Calculated properties

When GdRu3Pt3As4 (space group P-6m2) is calculated with PBE+U, the maximum local spin moment is 6.890 μ_B.